DFT results

the reaction MoF2* → MoF* + F* on Si-terminated Mo5Si3(110) by r2SCAN+rVV10//rev-vdW-DF2 (remark: this method puts whole depositions too far uphill) -> ΔE_rxn (species adsorbed separately) -0.46 eV
splitting of CH₃CCCHCCHCH* into CHCHCCHC* + CH₃C* on the mixed cobalt/silicon-terminated CoSi₂(110) surface by rev-vdW-DF2 (remark: not checked against measurements) -> ΔE_rxn (species adsorbed separately) 0.03 eV
elementary step SiH₂I₂* → SiH₂I* + I* on Mo₃Si(110) (Si termination) with CO pre-adsorbed at 3.0 per nm², 1.35 nm² cell by r2SCAN+rVV10//rev-vdW-DF2 (remark: not checked against measurements; it may split as it lands; an adsorbed state may be short-lived) -> ΔE_rxn (species adsorbed separately) -0.39 eV
Si(100)-(2×1), with one H on each dimer atom, etch step (*Si)2(*SiH)SiH + H(g) → (*Si)(*SiH)SiH2 + *Si• (H• breaking the Si-Si back bond; biaxially strained by -2%), 1.14 nm² cell by r2SCAN+rVV10 (remark: not checked against measurements) -> reaction energy ΔE_r (product relative to isolated reactants) -0.97 eV
Al(CH₃)ClF* → Al(CH₃)F* + Cl* step on Al-terminated D0₂₃-ZrAl₃(110) by r2SCAN+rVV10//rev-vdW-DF2 (remark: this method puts whole depositions too far uphill) -> ΔE_rxn (species adsorbed separately) 0.07 eV
(0001) facet of LaF₃, ligand transfer F* + CCl4 → Cl* + CFCl3, which hands Cl to a top La atom (originally bonded to 9 F), 1.33 nm² cell by r2SCAN+rVV10 (remark: not checked against measurements; other bonds change too) -> reaction energy from the separated reactants to the separated products -0.42 eV, reaction energy to the adsorbed products, referenced to the separated reactants, excluding desorption -0.88 eV, energy of the desorbed gaseous product relative to its adsorbed state 0.47 eV
the reaction SiFI2* → SiFI* + I* on Mo/Si-terminated tetragonal MoSi2(110) by r2SCAN+rVV10//rev-vdW-DF2 (remark: not checked against measurements) -> ΔE_rxn (species adsorbed separately) 0.24 eV
reaction TaCp2* → Ta(cyclo[CCHCHCHCH])(Cp)* + H* on N-terminated ε-TaN(10-11) by r2SCAN+rVV10//rev-vdW-DF2 (remark: this method puts whole depositions too far uphill; an adsorbate's ring lies on the surface, and has nearly left its metal) -> ΔE_rxn (species adsorbed separately) -1.25 eV